Q: What does HSE06 on r2SCAN geometries give for a Ga atom (bonded to 4 O; 3.73 Å from the defect) at an O vacancy holding two H (charge +2; as one H on metal and a hydroxyl; the missing O was bonded to 2 In and 1 Ga; nearest metals Ga at 1.9 Å, In at 2.2 Å, In at 2.2 Å, In at 3.4 Å and In at 3.7 Å) in amorphous ternary oxide containing indium and gallium in a mole ratio of 2 to 1 (remark: such values missed their lab check; a learned potential made the glass)?
A: The ⁷¹Ga QCC (C_Q) is 13.6 MHz.

Task: estimate the HSE06 on r2SCAN geometries result for a Ga atom (bonded to 5 O at 1.87 to 2.14 Å) in amorphous In-Ga oxide (In:Ga = 1:5) (defect-free, quenched sample 3) (remark: such values missed their lab check; a learned potential made the glass).
Answer: ⁷¹Ga QCC (C_Q) -19.6 MHz

Task: estimate the LAK on r2SCAN geometries result for a Ga atom (bonded to 4 O; 3.09 Å from the defect) at an O vacancy (charge +2; the missing O was bonded to 3 Ga; nearest metals Ga at 2.2 Å, Ga at 2.5 Å, Ga at 2.6 Å, Ga at 3.1 Å and Zn at 3.1 Å) in amorphous ternary oxide containing gallium and zinc in a mole ratio of 5 to 1 (remark: such values missed their lab check; a learned potential made the glass).
Answer: ⁷¹Ga QCC (C_Q) 13.4 MHz

Q: What does LAK on r2SCAN geometries give for a Ga atom (bonded to 4 O; 2.96 Å from the defect) at an O vacancy (charge +2; the missing O was bonded to 4 Zn; nearest metals Zn at 1.8 Å, Zn at 2.1 Å, Zn at 2.4 Å, Zn at 2.5 Å and Ga at 3.0 Å) in amorphous ternary oxide containing gallium and zinc in a mole ratio of 1 to 1 (remark: such values missed their lab check; a learned potential made the glass)?
A: The ⁷¹Ga QCC (C_Q) is 17.7 MHz.

Q: What does DFT (r2SCAN) give for a Ga atom (bonded to 4 O; 3.81 Å from the defect) at an O vacancy holding one H (charge -1; as H on metal; the missing O was bonded to 1 In and 2 Ga; nearest metals Ga at 1.8 Å, Ga at 2.0 Å, In at 2.5 Å, Zn at 3.3 Å and Ga at 3.4 Å) in amorphous 1:4:1 indium-gallium-zinc oxide (remark: such values missed their lab check; a learned potential made the glass; it may ionize in a larger cell; metals trap two of the electrons, and in HSE06 such forms are almost never as stable as charge +1)?
A: The ⁷¹Ga QCC (C_Q) is 12.9 MHz and the electric-field-gradient (EFG) asymmetry η is 0.68.

Q: What does DFT (r2SCAN) give for a Ga atom (bonded to 4 O at 1.84 to 1.92 Å) in glassy Ga$_2$O$_3$ (pristine, quenched model 7) (remark: such values missed their lab check; a learned potential made the glass)?
A: The ⁷¹Ga QCC (C_Q) is -20.3 MHz and the electric-field-gradient (EFG) asymmetry η is 0.48.

Q: What does HSE06 on r2SCAN geometries give for a Ga atom (bonded to 4 O; 3.08 Å from the defect) at an O vacancy holding one H (charge -1; as H on metal; the missing O was bonded to 1 In, 2 Ga and 1 Zn; nearest metals In at 1.6 Å, Ga at 2.0 Å, Ga at 2.1 Å, Zn at 2.7 Å and Ga at 3.5 Å) in amorphous 2:3:1 indium-gallium-zinc oxide (remark: such values missed their lab check; a learned potential made the glass; it may ionize in a larger cell; metals trap two of the electrons, and in HSE06 such forms are almost never as stable as charge +1)?
A: The ⁷¹Ga QCC (C_Q) is -14.1 MHz.

Q: What does HSE06 on r2SCAN geometries give for a Ga atom (bonded to 5 O at 1.84 to 2.22 Å) in amorphous In-Ga oxide (In:Ga = 1:2) (defect-free, quenched sample 4) (remark: such values missed their lab check; a learned potential made the glass)?
A: The ⁷¹Ga QCC (C_Q) is -18.0 MHz.

Task: estimate the LAK on r2SCAN geometries result for a Ga atom (bonded to 5 O; 3.95 Å from the defect) at an O vacancy (charge 0; the missing O was bonded to 2 Ga and 1 Zn; nearest metals Ga at 1.4 Å, Zn at 1.7 Å, Ga at 1.8 Å, Zn at 3.3 Å and Ga at 3.5 Å) in amorphous Ga-Zn oxide (Ga:Zn = 2:1) (remark: such values missed their lab check; a learned potential made the glass).
Answer: ⁷¹Ga QCC (C_Q) -8.3 MHz

Q: What does LAK on r2SCAN geometries give for a Ga atom (bonded to 5 O; 3.72 Å from the defect) at interstitial H (charge -1; as a hydroxyl; nearest metals Zn at 2.4 Å, Zn at 2.5 Å, Zn at 2.6 Å, Zn at 2.7 Å and In at 2.8 Å) in amorphous 1:1:2 indium-gallium-zinc oxide (remark: such values missed their lab check; a learned potential made the glass; it may ionize in a larger cell; metals trap two of the electrons, and in HSE06 such forms are almost never as stable as charge +1)?
A: The ⁷¹Ga QCC (C_Q) is -19.1 MHz.

Q: What does LAK on r2SCAN geometries give for a Ga atom (bonded to 5 O; 3.55 Å from the defect) at interstitial H (charge -1; as H on metal; nearest metals Zn at 1.6 Å, Zn at 1.8 Å, Zn at 2.6 Å, Ga at 2.9 Å and Ga at 3.4 Å) in amorphous 1:3:6 indium-gallium-zinc oxide (remark: such values missed their lab check; a learned potential made the glass; usually not the lowest form at this charge; includes a lasting rearrangement of the glass; the sign means little, as η is near 1)?
A: The ⁷¹Ga QCC (C_Q) is 11.3 MHz.

Task: estimate the DFT (r2SCAN) result for a Ga atom (bonded to 5 O at 1.84 to 2.14 Å) in amorphous 1:2:1 indium-gallium-zinc oxide (pristine, quenched model 7) (remark: such values missed their lab check; a learned potential made the glass).
Answer: ⁷¹Ga QCC (C_Q) 14.8 MHz and electric-field-gradient (EFG) asymmetry η 0.32

Q: What does LAK on r2SCAN geometries give for a Ga atom (bonded to 4 O; 3.48 Å from the defect) at an O vacancy with one H 3.0 Å away (charge +1; as H on metal; the missing O was bonded to 2 In and 2 Ga; the metals nearest to the vacant site are In at 2.2 Å, Ga at 2.4 Å, Ga at 2.4 Å, In at 2.8 Å and Ga at 3.4 Å) in amorphous ternary oxide containing indium and gallium in a mole ratio of 1 to 1 (remark: such values missed their lab check; a learned potential made the glass)?
A: The ⁷¹Ga QCC (C_Q) is -14.5 MHz.

Task: estimate the HSE06 on r2SCAN geometries result for a Ga atom (bonded to 4 O; 3.21 Å from the defect) at an O vacancy holding one H (charge +1; as H on metal; the missing O was bonded to 2 In and 2 Zn; nearest metals Zn at 1.9 Å, In at 2.0 Å, Zn at 2.3 Å, In at 2.4 Å and Ga at 3.4 Å) in amorphous InGaZnO4 (cooled at 3 K/ps) (remark: such values missed their lab check; a learned potential made the glass).
Answer: ⁷¹Ga QCC (C_Q) -13.6 MHz

Q: What does LAK on r2SCAN geometries give for a Ga atom (bonded to 4 O; 2.36 Å from the defect) at interstitial H (charge +1; as a hydroxyl; nearest metals Ga at 2.4 Å, Ga at 2.6 Å, Ga at 2.6 Å, In at 2.6 Å and In at 2.9 Å) in amorphous 3:2:1 indium-gallium-zinc oxide (remark: such values missed their lab check; a learned potential made the glass; the sign means little, as η is near 1)?
A: The ⁷¹Ga QCC (C_Q) is 7.5 MHz.